Calculated properties

Task: estimate the HSE06 ΔSCF on r2SCAN+rVV10 geometries result for a surface Hf atom (bonded to 6 O; 0.8 Å below the adsorbate-free surface's top heavy atom) beside intact adsorbed iPrOH on clean m-HfO2(001) (surface coverage 0.95 nm⁻²) (remark: its lab check passed, but had no case like this; the surface is metastable, as it has a lower form; its calibration, in a metal, may not carry over; at best metastable, as a reacted form is lower; a bond of the surface opens; less sure for a transition metal in a compound).
Answer: Hf 4f7/2 core-level binding energy (CLBE, from the surface's pre-adsorption vacuum level, aligned to one measured peak) 21.91 eV